Simulation summary

Task: estimate the r²SCAN result for a Ga atom (bonded to 4 O; 3.27 Å from the defect) at an O vacancy (charge 0; the missing O was bonded to 1 Ga and 2 Zn; nearest metals Zn at 1.6 Å, Ga at 1.7 Å, Zn at 1.8 Å, Zn at 2.7 Å and Zn at 3.3 Å) in InGaZnO$_4$ in the amorphous phase (remark: not checked against measurements; a learned potential made the glass; with the core hole its sign may differ).
Answer: initial-state gallium 1s core-electron binding energy minus its mean value in the film without defects -0.10 eV and Ga 1s BE shift (initial state only, same atom, defective minus pristine) 0.07 eV